| formula | case | theory | remark | result |
|---|---|---|---|---|
| α-cristobalite SiO₂(101) slab with 4.9 single Si–OH groups per square nanometer of surface | reaction O-AlEt2* + H2 → O-AlHEt* + C2H6 (co-reactant's ligand exchange; following O-H* + AlEt3 → O-AlEt2* + C2H6; the grafted Al is bonded to one O and one OH of the surface), calculated in a cell of 1.63 square nanometers | RPBE//r2SCAN+rVV10 | r2SCAN+rVV10 missed its lab check on barriers; includes a rearrangement after desorption | overall barrier Eb (biggest climb from any state to a downstream state, up to and including desorption) 1.43 eV |
| (101̄0) face of AlN with all outermost Al singly NH₂-terminated and all outermost N singly H-terminated | reaction N-AlMeCl* + H → N-AlMe* + HCl (ligand's removal by a hydrogen atom; following N-H* + AlMe2Cl → N-AlMeCl* + CH4; the grafted Al is bonded to one N and one NH2 of the surface), calculated in a cell of 0.93 square nanometers | HSE06-D3(BJ)//r2SCAN+rVV10 | not checked against measurements; a lower path may exist; includes a rearrangement after desorption; no saddle was found | overall barrier Eb (biggest climb from any state to a downstream state, up to and including desorption) 1.42 eV |
| anatase TiO₂(001) with a terminal hydroxyl coverage of 4.7 OH/nm² | reaction O-H* + O-Ti(OH)3* → (O)2Ti(OH)2* + H2O (condensation; following O-H* + TiCl4 → O-TiCl3* + HCl and then O-TiCl3* + H2O → O-TiCl2(OH)* + HCl and then O-TiCl2(OH)* + H2O → O-TiCl(OH)2* + HCl and then O-TiCl(OH)2* + H2O → O-Ti(OH)3* + HCl; the grafted Ti is bonded to two O of the surface), cell cross-section 1.28 nm² parallel to the surface | ωB97M-V//r2SCAN+rVV10 | not checked against measurements; the path ends above the lowest product, and the step's own rise may be far lower | max(Ej − Ei) over all states i and later states j of the reaction path, including the desorbed state 1.98 eV |
| hydroxylated α-Al₂O₃(0001) surface with 15.3 nm⁻² of bridging OH | reaction O-H* + O-W(NtBu)2(NMe2)* → (O)2W(NtBu)2* + HNMe2 (later ligand exchange; following O-H* + W(NtBu)2(NMe2)2 → O-W(NtBu)2(NMe2)* + HNMe2; the grafted W is bonded to one O and two OH of the surface), calculated in a cell of 1.37 square nanometers | HSE06-D3(BJ)//r2SCAN+rVV10 | r2SCAN+rVV10 missed its lab check on barriers; other bonds change too; the path ends above the lowest product, and the step's own rise may be far lower | overall barrier Eb (biggest climb from any state to a downstream state, up to and including desorption) 1.49 eV |